compound  space group  case  theory  relaxation volume (charge state -1, electron reservoir at the VBM) [Å3]  V_rel (q = -1, EF = CBM) [Å3]  sensitivity of the defect formation energy to biaxial tensile strain in the (001) plane, charge state -1, electron chemical potential at the VBM [meV/%]  dE_f/dε for uniaxial stress ∥ [110] (ε > 0 in tension, q = -1, EF = E_VBM, min. over orientations) [meV/%]  upper limit over orientations of the formation energy vs. tensile strain slope, uniaxial stress along [110], charge -1, Fermi energy at the valence band edge [meV/%]
diamond-cubic Ge  Fd-3m  C on Ge's site next to N on Ge's site, in its lowest form at each charge  DD-r2SCAN  -36.4  -44.1  218  19  194